Computed values

Compound & Method & Remark & Thermochemical threshold energy at 0 K [eV] \\
\hline
gas-phase dissociative ionization e⁻ + TaCl4(OMe) → TaCl3(OMe) + Cl⁺ + 2 e⁻ & ωB97M-V//ωB97X-D3(BJ) & not checked against measurements & 16.80 \\
gas-phase dissociative electron attachment e⁻ + GeH(OMe)2 → GeH(OMe) + OCH3⁻ & B2GP-PLYP-D3(BJ)//ωB97X-D3(BJ) & not checked against measurements & 0.70 \\